Computed values

compound & symmetry & system & theory & remark & result \\
\hline
CaMgPb2P4 & I-4 & 3 + 3 superlattice & GGA-PBEsol & - & average electron effective mass 0.13 m_e \\
Cd$_{2}$CoCu$_{3}$Mg$_{2}$ & P4/mmm, no. 123 & superlattice with a 2 + 2 repeat & LDA & doubtful & volume 14 Å^3/atom \\
PdRu & P-6m2, no. 187 & superlattice with a 3 + 3 repeat & N12 & - & volume 14 Å^3/atom \\
PdPtV$_{6}$ & Pm-3, no. 200 & superlattice with a 1 + 1 repeat & r²SCAN & - & formation enthalpy -0.3 eV atom⁻¹ \\
Ag$_{3}$Cu$_{3}$Ti$_{2}$ & Pmm2, no. 25 & superlattice with a 1 + 1 repeat & r²SCAN & - & density ρ 8.507 g/cm3; average nearest-neighbour interatomic distance 2.679 Å; a-axis lattice constant 4.479 Å; unit-cell edge length b 5.703 Å; length of lattice vector c 4.661 Å; mean nearest-neighbour (NN) distance of copper for a coordination number of 12 2.754 Å \\
AuNi$_{2}$Pd$_{3}$ & Cmmm, no. 65 & - & PET-OMat-S (machine-learned potential) & - & compression modulus 166 GPa \\
N$_{2}$TiV & R-3m, no. 166 & superlattice with a 1 + 1 repeat & PET-OMat-S (machine-learned potential) & - & volume 9 Å^3/atom \\
Ta3Fe & Cmcm & - & GGA-PBEsol & - & formation enthalpy 0.0 eV atom⁻¹ \\
Al$_{2}$FeRu & P4/mmm, no. 123 & - & PBEsol+DMFT & - & largest local d moment surviving at long times in the paramagnet 1.011 μB; largest unscreened (instantaneous) d-shell local moment 1.896 μB; m*/m$_{band}$ 2.018 \\
AuO$_{2}$P & Pm, no. 6 & - & rev-vdW-DF2 & - & volume 15 Å^3/atom \\
C$_{2}$CrMo$_{2}$N$_{2}$Ti & P-3m1, no. 164 & superlattice with a 2 + 2 repeat & r²SCAN & - & calculated band gap 0.0 eV \\
BaHI & P4/nmm, no. 129 & - & r²SCAN & - & average electron effective mass 0.49 m_e \\
Co$_{4}$Ir$_{2}$MoNb & Pm, no. 6 & superlattice with a 1 + 1 repeat & r²SCAN & - & formation enthalpy -0.1 eV atom⁻¹ \\
rhombohedral KNbO$_{3}$ & R3m, no. 160 & - & HSE & - & calculated band gap 3.9 eV \\
Al$_{2}$PtRh$_{2}$Ti$_{2}$ & R3m, no. 160 & superlattice with a 1 + 1 repeat & HSE & - & volume 15 Å^3/atom \\
AgCuIn2 & P-6m2 & - & WC & - & density of states within about 0.4 eV of the Fermi energy 0.334 states/eV per atom \\
Ga2VPO8 & P-4 & 2 + 2 superlattice & MS0 & doubtful: it includes the strain energy of another functional's geometry & formation enthalpy -2.3 eV atom⁻¹ \\
CrPt$_{2}$V & P4/mmm, no. 123 & superlattice with a 1 + 1 repeat & GGA-PBEsol & - & volume 14 Å^3/atom \\
CoInSn & P4/mbm, no. 127 & superlattice with a 1 + 1 repeat & r²SCAN & - & compression modulus 98 GPa \\
Ca2Ni3CuSiGe & P3m1 & 1 + 1 superlattice & GGA-PBEsol & - & calculated band gap 0.0 eV \\
BaCoFeP$_{2}$ & I-4m2, no. 119 & - & r²SCAN & - & volume 18 Å^3/atom \\
Pd3CuAgSb & Pmmm & 1 + 1 superlattice & PET-MAD-S 1.6 (machine-learned potential) & - & volume 16 Å^3/atom \\
AsIrLaRuSi & P4mm, no. 99 & superlattice with a 2 + 2 repeat & GGA-PBEsol & - & formation enthalpy -0.9 eV atom⁻¹ \\
Al$_{2}$IrPt & Fm-3m, no. 225 & superlattice with a 1 + 1 repeat & r²SCAN & - & density ρ 13.13 g/cm3; average nearest-neighbour interatomic distance 2.627 Å; a-axis lattice constant 6.066 Å; mean nearest-neighbour (NN) distance of iridium for a coordination number of 8 2.627 Å; mean nearest-neighbour (NN) distance of platinum for a coordination number of 8 2.627 Å \\